Computed values

According to PBE, MgAl4 (10-11) (R-3m) (7.6 Å thick layer) has a surface energy γ of 0.82 J m-2. At the PBEsol level, MnFePtNi (11-20) (R3m) (4.0 Å thick layer) (remark: not the ground state) shows a workfunction of 4.59 eV.